We ran self-consistent phonons (a learned potential corrected by r²SCAN, on DFT's structure as the potential relaxed it when warm) on Ca2Sn (space group Pnma) and found that its anharmonicity σ at 600 K by SCPH in a potential corrected to r2SCAN is 0.29.